Simulation summary

At the HSE06+D3 level, w-boron arsenide shows a magnetic moment of 0.00 μB per atom. At the vdW-DF-cx level, hexagonal Ga2MoS2 in #194 shows a magnetic moment of 0.00 μB per atom.